Computed values

We ran PBEsol on HSE06 geometries on the N-Y pair (N<sub>O</sub>–Y<sub>Zr</sub>) in monoclinic ZrO<sub>2</sub> (charge -1, spin 1/2, on the O site with 4 Zr at a mean 2.21 Å, about C1 symmetry, nucleus: O with 4 Zr at 2.14 to 2.34 Å, 2.62 Å from the atom with the most spin) (remark: this charge is never the stable one) and found that its isotropic ¹⁷O hyperfine coupling a is -11.4 MHz, its axial ¹⁷O hyperfine coupling b (A∥ = a + 2b) is -7.08 MHz, its quadrupole coupling eQVzz/h of ¹⁷O is -0.80 MHz and its net spin on the atom (in its Voronoi cell) is 0.044 electrons.
When the Nb-Sn pair (Nb<sub>Hf</sub>–Sn<sub>Hf</sub>) in baddeleyite-type HfO<sub>2</sub> (charge -2, spin 1/2, about C1 symmetry, nucleus: O with 3 Hf at 2.07 to 2.32 Å and 1 Nb at 2.27 Å, 2.27 Å from the atom with the most spin) is calculated with DD-PBE0 on HSE06 geometries, the isotropic ¹⁷O hyperfine coupling a is -0.50 MHz, the axial ¹⁷O hyperfine coupling b (A∥ = a + 2b) is -3.32 MHz and the net spin on the atom (in its Voronoi cell) is 0.031 electrons.
We ran DFT-HSE06 on the C-Ca pair (C<sub>Al</sub>–Ca<sub>Al</sub>) in α-Al<sub>2</sub>O<sub>3</sub> (charge -3, spin 1/2, about C1 symmetry, nucleus: O with 4 Al at 1.85 to 1.99 Å, 2.39 Å from the atom with the most spin) and found that its isotropic ¹⁷O hyperfine coupling a is -21.4 MHz, its axial ¹⁷O hyperfine coupling b (A∥ = a + 2b) is -5.20 MHz, its quadrupole coupling eQVzz/h of ¹⁷O is 2.57 MHz, its field-gradient asymmetry η is 0.30, its net spin on the atom (in its Voronoi cell) is 0.031 electrons and its net s spin on the atom (in its PAW sphere) is 0.002 electrons.